DFT results

gaseous Mg(NHMe)2, name: bis(methylamido)magnesium | binary-encounter-Bethe (BEB) theory on Hartree-Fock orbitals with an ωB97M-V threshold (remark: not checked against measurements) | total electron-impact ionization cross section at 8 eV 0.00776 Å² | total electron-impact ionization cross section at 10 eV 0.834 Å² | total electron-impact ionization cross section at 12 eV 1.63 Å² | total electron-impact ionization cross section at 15 eV 3.09 Å² | total electron-impact ionization cross section at 20 eV 6.17 Å² | total electron-impact ionization cross section at 30 eV 10.3 Å²